First-principles data

PET-OMAD-S+D3(BJ) (machine-learned potential) predicts that a two-dimensional structure of LiH2N (C2/c, no. 15) (2 layers thick) has a cleavage energy of 0.37 J/m2.
BEEF-vdW gives a HfNbPd(100) slab (P4/nmm, no. 129) (8.5 Å thick film) a density of states within about 0.2 eV of the Fermi level of 0.856 states/eV per atom.
SevenNet-l3i5+D3(BJ) (machine-learned potential) gives a neutral As vacancy (site 2 of 4) in In4GaAs4Sb (Cm, no. 8) (30-atom supercell, referenced to the pure elements) a formation energy of 1.80 eV.
PET-OMat-S (machine-learned potential) predicts that Al3Ga5C6 (Pm, no. 6) has a transverse speed of sound in a polycrystal of 4.459 km/s and an elastic Debye temperature of 637.2 K.
r2SCAN predicts that Nb5W (Cmmm, no. 65) has a density of states within about 0.4 eV of the Fermi level of 1.169 states/eV per atom.
HSE06 gives a Tl2Pb2Se3(110) slab (C2/m, no. 12) (8.2 Å thick film) a surface energy of 0.21 J/m2.
vdW-DF3-opt1 gives a TaMo2(110) slab (P4/mmm, no. 123) (9.0 Å thick film) (remark: doubtful: it includes the strain energy of another functional's geometry) a surface energy of 3.10 J/m2.
r2SCAN predicts that a Mo-for-Cd substitution in wurtzite cadmium selenide (P63mc, no. 186) (substituted fraction x = 1/18) (remark: doubtful) has a net spin moment of the cell of 0.250 μB and a largest spin moment on one atom of 0.199 μB.
r²SCAN+rVV10 gives Rb4ICl7 (Amm2, no. 38) a formation energy of -1.53 eV/atom.
r2SCAN gives Ba4N2HBr (R-3m, no. 166) an electron effective mass of 0.75 m_e.
r²SCAN+SOC gives a TaRh(101) slab (P4/mmm, no. 123) (9.1 Å thick film) (remark: doubtful: the cells may differ in a second way, such as a distortion that only some of them made, so their differences needn't come from the stated change) a surface energy of 2.50 J/m2.
MACE-MPA-0 (machine-learned potential) predicts that a Be-for-Zn substitution in Ag2ZnSiO4 (Pc, no. 7) (substituted fraction x = 1/4) has a substitution energy of -2.32 eV.
PBEsol gives RbMg4Sb3 (P4/mmm) a lattice constant a of 4.687 Å and a lattice constant c of 11.11 Å.
HSE06 predicts that a RhPdZnGa(110) slab (P4mm, no. 99) (12.9 Å thick film) (remark: doubtful: it includes the strain energy of another functional's geometry) has a surface energy of 1.36 J/m2.
SOGGA gives Ni5CuAl4 (P4/mmm, no. 123) (remark: doubtful) a density of states within about 0.2 eV of the Fermi level of 0.492 states/eV per atom.
BEEF-vdW gives Fe4GaSn2Ge (I4mm, no. 107) a density of states within about 0.4 eV of the Fermi level of 0.774 states/eV per atom.